With r²SCAN+rVV10, we obtain for Sc4BI5 (C2/m) a highest plasma frequency of 2.76 eV and a ratio of the highest to the middle plasma frequency of 2.7.
With r²SCAN+rVV10, we obtain for Zr5RuSn2 (I4/mcm) a highest plasma frequency of 3.13 eV and a ratio of the highest to the middle plasma frequency of 1.6.
With r²SCAN+rVV10, we obtain for AlThH2 (Cmcm) a highest plasma frequency of 6.33 eV and a ratio of the highest to the middle plasma frequency of 1.4.
With r²SCAN+rVV10, we obtain for ScKI3 (P63/mmc) a highest plasma frequency of 2.90 eV and a ratio of the highest to the middle plasma frequency of 3.6.